We ran HSE06-D3(BJ)//r2SCAN+rVV10 on bis(cyclopentadienyl)dimethylhafnium adsorbed on a full inhibitor layer of bis(dimethylamino)dimethylsilane (bound by SiMe2(NMe2)2 + H* → SiC4H12N* + C2H7N; 2.1 per nm²) on a-SiO2 with a surface OH coverage of 4.1 per nm² (1.45 nm² supercell) (remark: not checked against measurements; one patch of a glass that a learned potential made; the slab has a lower form) and found that its molecular ΔE_ads (negative for binding) is -0.92 eV.
We ran optB88-vdW//r2SCAN+rVV10 on Mo(CO)6 adsorbed on a full inhibitor layer of trichloro(propyl)silane (bound by Si(nPr)Cl3 → SiC3H7* + 3 Cl*; 1.3 per nm²), less one molecule per cell, on bare W(110) surface (1.48 nm² supercell) (remark: not checked against measurements; the adsorbed molecule has taken so much charge that it has all but reacted) and found that its molecular ΔE_ads (negative for binding) is -4.59 eV.
We ran optB88-vdW//r2SCAN+rVV10 on tris(dimethylamino)(methyl)silane adsorbed on a-Al2O3 with a surface OH coverage of 7.2 per nm² (1.11 nm² supercell) (remark: not checked against measurements; one patch of a glass that a learned potential made; the slab has a lower form) and found that its molecular ΔE_ads (negative for binding) is -1.29 eV.
When diethyl sulfide adsorbed on clean TiN(100) surface (1.16 nm² supercell) is calculated with r2SCAN+rVV10 (remark: not checked against measurements), the molecular ΔE_ads (negative for binding) is -1.07 eV.
When RuO4 adsorbed on a full inhibitor layer of benzotriazole (bound by benzotriazole → C6H4N3* + ½ H2; 4.7 per nm²), less one molecule per cell, on bare Cu(111) (1.48 nm² cell) is calculated with r2SCAN+rVV10 (remark: not checked against measurements; it binds more strongly between the inhibitors; the adsorbed precursor is ionized, so this holds only at about one per cell), the molecular ΔE_ads (negative for binding) is -0.77 eV.
When HfCl4 adsorbed on a full inhibitor layer of 3-hexyne (bound by hexyne → C6H9* + H*; 2.6 per nm²) on bare C54-TiSi2(001) (1.57 nm² cell) is calculated with rev-vdW-DF2//r2SCAN+rVV10 (remark: not checked against measurements; the slab has a lower form), the molecular ΔE_ads (negative for binding) is -0.37 eV.
When trimethoxy(phenyl)silane adsorbed on a-Si3N4 with 4.3 NH2/nm² and 4.3 NH/nm² (1.16 nm² supercell) is calculated with rev-vdW-DF2//r2SCAN+rVV10 (remark: not checked against measurements; one patch of a glass that a learned potential made; the reference surface relaxed to a lower form; the slab has a lower form), the molecular ΔE_ads (negative for binding) is -0.90 eV.
When pentanenitrile adsorbed on a-HfO2 with a surface OH coverage of 6.7 per nm² (1.19 nm² supercell) is calculated with HSE06-D3(BJ)//r2SCAN+rVV10 (remark: not checked against measurements; one patch of a glass that a learned potential made), the molecular ΔE_ads (negative for binding) is -1.23 eV.